Computed values

We ran RPBE on Ba2 F2 Ni2 O1 S2 [I4/mmm, No. 139] and found that its magnetic moment per atom is 0.24 μB/atom.